Within rev-vdW-DF2, solid C6H12BNO3 (SMILES C1C[N+]23CCO[B-]2(O1)OCC3) (molecular crystal, space group Pca21, 4 formula units per primitive cell) (remark: this method missed its lab check on differences between like compounds) is found to have a zero-point energy change on sublimation of -5.5 kJ/mol.
Within r2SCAN ΔSCF on HSE06 geometries, an O atom (bonded to 1 Al at 1.77 Å and 2 In at 2.07 to 2.15 Å; 2.5 Å from the defect's centre; 2.0 Å into the amorphous In3GaZn2O8 from the interface) at an O vacancy with added S (charge +4; 1.3 Å into the amorphous In3GaZn2O8 from the interface) in a stack of amorphous Al2O3 film on amorphous In3GaZn2O8 (remark: atoms' shifts narrowly missed their lab check; one small model of the interface; includes a wider rearrangement of the stack; atoms move off their sites; the passivant doesn't stay bonded at the defect) is found to have an O 1s core-level shift relative to the same atom in the defect-free structure of 1.45 eV.
A surface O atom (bonded to H and Hf, and to Hf of the adsorbate; donating an H bond to N; 0.1 Å above the adsorbate-free surface's top heavy atom) beside intact adsorbed Hf(NEt2)4 on (-111)-oriented monoclinic HfO2 after surface hydroxylation (2.3 × 10¹⁴ terminal and 2.3 × 10¹⁴ bridging OH groups/cm²) (0.57 nm⁻² coverage) was studied in HSE06 ΔSCF on r2SCAN+rVV10 geometries (remark: its lab check passed, but had no case like this; at best metastable, as a reacted form is lower), where its O 1s BE (vs. E_vac of the adsorbate-free surface, one-point calibration to experiment) equals 535.70 eV and its ΔEB(O 1s) relative to the substrate line equals 0.51 eV.
gaseous CoCp(C2Me2) (name: (2-butyne)(cyclopentadienyl)cobalt) was studied in ωB97M-V//ωB97X-D3(BJ) (remark: a ground state's spin is unsure), where its GS spin multiplicity equals 3.
an individual Sn atom on the (110) surface of W was studied in r2SCAN+rVV10 (remark: this method missed its lab check on barriers), where its Ed (hopping, easiest direction) equals 0.485 eV.
gaseous SnCl4(NMe3) (name: tetrachloro(trimethylamine)tin) was studied in binary-encounter-Bethe (BEB) theory on G0W0 levels//ωB97X-D3(BJ) (remark: not checked against measurements), where its electron impact energy at maximum σ_ion equals 70 eV.
Within ωB97M-V/SMD//B3LYP-D4, the aqueous cleavage of the Si-Ge bond of Si(GeH3)(OH)2-GeH3 (a cluster model of SiGe) by water (no further explicit waters, etchant at 1 mol/L, direct path with no adduct) (remark: this method missed its lab check) is found to have an electronic energy of the pre-reaction complex with respect to the separated reactants of -22.1 kJ/mol, an electronic energy of the transition state relative to the separated reactants, Si-O forms, Si-Ge breaks and H transfer of 91.0 kJ/mol and an electronic energy of the post-reaction complex with respect to the separated reactants of -108.5 kJ/mol.
An O atom (bonded to 2 Ga and 1 Zn at 1.80 to 2.01 Å) in amorphous Ga-Zn oxide (Ga:Zn = 2:1) (defect-free, quenched sample 3) was studied in HSE06 on r2SCAN geometries (remark: such values missed their lab check; a learned potential made the glass), where its ¹⁷O quadrupolar coupling constant C_Q equals 4.76 MHz.
Within r2SCAN with HSE06 band edges, Cd incorporated on the Al sublattice in ordered AlSb0.125As0.875 in F-43m (ordered-alloy host, Wyckoff position 16e, coordinated by 3 As and 1 Sb (mean bond length 2.49 Å), growth limit most favourable to the defect, Δμ(Cd) = 0 eV, Δμ(Al) = -0.33 eV vs. the elemental phases) (remark: not checked against measurements) is found to have a formation energy at the VBM for charge state 0 of 1.31 eV, a formation energy at the VBM for charge state -1 of 1.90 eV and a defect formation energy E^f for a mid-gap Fermi level of 1.07 eV.
Pt on Ti's site in tetragonal SrTiO3 in I4/mcm (charge -1, spin 1/2, about C1 symmetry, nucleus: Pt with 6 O at 2.00 to 2.17 Å, part of the defect and with the most spin) was studied in HSE06 hybrid DFT (remark: transition-metal guests' couplings missed their lab check; much of the isotropic part may be the PAW potential's error; some of the distortion may be the host's own; the orbital term is left out, and may be large), where its platinum-195 hyperfine interaction principal value of least magnitude equals 338 MHz, its ¹⁹⁵Pt principal hyperfine coupling constant (second largest in magnitude) equals -404 MHz, its ¹⁹⁵Pt hyperfine A-tensor eigenvalue of greatest magnitude equals -423 MHz and its core contribution to the ¹⁹⁵Pt Fermi-contact term (A1c) equals -1286 MHz.
Within DFT (PBEsol), Ru substituting for Sc at the coincidence interface of Al3Sc(111) with Ti-terminated TiN(111) (solute coverage 1 atom per 0.87 nm², 1:4 coincidence cell, 0° rotation, TiN strained -3.4% and -3.4%) (remark: not checked against measurements; an idealized interface, with no sites tried inside the TiN) is found to have an impurity segregation energy at the most favourable site with respect to a substitutional lattice site in bulk Al3Sc (negative = exothermic) of -1.34 eV.
Within r2SCAN meta-GGA, H at an interstitial site adjacent to Mg incorporated on the Ti sublattice in rutile (TiO2) (charge -1, atom: O with 2 Ti at 1.85 to 1.89 Å and 1 Mg at 2.05 Å, 2.1 Å from the defect) is found to have a ground-state q_Bader(O) of -1.18 e and a change in O Bader charge relative to the perfect crystal of -0.01 e.
Within RPBE on rescaled r2SCAN geometries, a freestanding 1.34-nm-diameter nanowire oriented along the [100] direction of intermetallic Os2Al3 in I4/mmm (32 atoms/cell, cell formula Al19Os13, 300 K, I ∥ wire axis) (remark: not checked against measurements; functionals differ widely on its moments; its moments gain little, and may vanish with more k-points) is found to have a ballistic conductance at -0.2 eV relative to the Fermi level of 12.2 G₀, a ballistic conductance at -0.1 eV relative to the Fermi level of 12.0 G₀, a ballistic conductance at +0.1 eV relative to the Fermi level of 11.8 G₀ and a ballistic conductance at +0.2 eV relative to the Fermi level of 12.8 G₀.
Within transition-state theory on HSE06-D3(BJ)//r2SCAN+rVV10, the etch step (*N)2(*NH)Si(CH3) + HCl(g) → (*N)2(*NH)SiCl + CH4(g) (HCl replacing CH3) on NH2/NH-terminated β-Si3N4(0001) (6.0 NH2/nm², 6.0 NH/nm²) (cell area 1.50 nm²) (remark: r2SCAN+rVV10 missed its lab check on barriers; a higher saddle may lie on the way; the saddle may be that of another motion) is found to have a log₁₀ of the barrier-crossing rate (s⁻¹ per free site) from the gas phase at 250 °C and 1 Torr of -7.0 and a log₁₀ of the barrier-crossing rate (s⁻¹ per free site) from the gas phase at 600 °C and 1 Torr of -2.6.
NiCp(NO) adsorbed on Ni/Si-terminated NiSi(111) precovered with 7.8 Ni per nm² (supercell area of 1.16 nm²) was studied in r2SCAN+rVV10//rev-vdW-DF2 (remark: the same calculation in rev-vdW-DF2 missed its lab check on clean surfaces; it binds differently on the clean surface), where its change in E_ads with respect to the pristine surface (positive = less strongly bound) equals -0.56 eV.
Ta incorporated on the Hf sublattice adjacent to C incorporated on the O sublattice in ordered Hf0.5Zr0.5O2 in Pc (polar orthorhombic phase, Hf and Zr in alternate (001) planes, charge 0, spin 1/2, on the O site with 2 Hf and 1 Zr at a mean 2.11 Å, about C1 symmetry, nucleus: Hf with 6 O at 2.05 to 2.25 Å and 1 C at 2.23 Å, 2.23 Å from the atom with the most spin) was studied in HSE06 hybrid DFT (remark: hardly checked against measurements for such a metal; this charge is never the stable one; the isotropic part lacks core polarization), where its principal component of A(¹⁷⁷Hf) with the smallest absolute value equals -10.3 MHz, its hafnium-177 hyperfine interaction tensor eigenvalue with the middle absolute value equals -11.8 MHz and its hafnium-177 hyperfine interaction tensor eigenvalue farthest from zero equals -12.4 MHz.